β-Si3N4, nearest-neighbor Mg_Si–O_N pair, charge 0, spin 1/2, on the N site with 3 Si at a mean 1.74 Å, about C1 symmetry, nucleus: N with 3 Si at 1.74 to 1.77 Å, 2.85 Å from the atom with the most spin / r2SCAN on HSE06 geometries / C_Q(¹⁴N): -1.32 MHz / local spin population from Voronoi analysis: 0.103 electrons
alpha-GaN, point defect N_Ga, charge +1, spin 1/2, about C3v symmetry, nucleus: N with 3 N at 1.45 Å, part of the defect and with the most spin / r2SCAN on HSE06 geometries / C_Q(¹⁴N): -5.36 MHz / local spin population from Voronoi analysis: 0.440 electrons
wurtzite AlN, point defect N_Al, charge -3, spin 1/2, about C1 symmetry, nucleus: N with 1 N at 1.34 Å and 2 Al at 1.81 Å, 1.34 Å from the atom with the most spin / r2SCAN on HSE06 geometries / C_Q(¹⁴N): -3.83 MHz / local spin population from Voronoi analysis: 0.400 electrons